Computed values

Within HSE06@PBE, a 2D sheet of CaH4ZnO4 (isotropic in-plane strain of -0.5%) is found to have an ionization energy of 5.94 eV.
cubic TaCo2 in Fd-3m was studied in r2SCAN, where its density of states within about 0.2 eV of the Fermi level equals 0.778 states/eV per atom, its spin polarisation near the Fermi level equals 24.41 % and its largest spin moment on one atom equals 1.517 μB.
Within PBE+D3(BJ), hexagonal WMoS2Te2 in P-6m2 (under uniaxial strain of +1% in the [0001] direction, other dimensions fixed) is found to have a calculated band gap of 0.00 eV.
monoclinic Cd4SSeTe2 in Pm (-2.4% (001) biaxial strain) was studied in optB88-vdW, where its volume equals 31.5 Å³ per atom.
Within EAM (force field), tetragonal FeCo2Ni in P4/mmm (+3.6% (001) biaxial strain) is found to have an energy relative to the unstrained cell of 4.174 meV/atom and a mean in-plane stress, positive in tension of 0.887 GPa.
Within PBEsol, monoclinic In2Ga2PAs3 in Pm is found to have a lattice constant a of 5.801 Å, a lattice constant b of 4.100 Å, a lattice constant c of 8.263 Å, a density of 5.279 g/cm³, a mean distance to the nearest neighbour of 2.460 Å and a β of the conventional cell of 90.08 °.
RbNiCl3 in P63/mmc (-1.5% biaxial strain in the (0001) plane) was studied in SevenNet-l3i5 (machine-learned potential), where its energy relative to the unstrained cell equals 1.611 meV/atom and its mean in-plane stress, positive in tension equals -0.690 GPa.
Within LDA, orthorhombic TiTaGe2 in Pmm2 is found to have a density of states within about 0.2 eV of the Fermi level of 0.435 states/eV per atom and a mean Fermi velocity of 5.948 10⁵ m/s.
Within MACE-MPA-0 (machine-learned potential), cubic Ba3GeSe4 in Pm-3m is found to have a volume of 34.2 Å³ per atom.
Within PET-OMat-S (machine-learned potential), orthorhombic CaMgAsBr in Pmm2 (remark: without LO-TO splitting) is found to have a highest zone-center phonon of 330 cm⁻¹.
orthorhombic Zr2VRu3Si3 in Amm2 was studied in PBEsol, where its magnetic moment equals 0.09 μB per atom.
trigonal HfZrSnO6 in P3m1 was studied in PBE, where its hole mass (harmonic mean over directions) equals 0.999 m_e.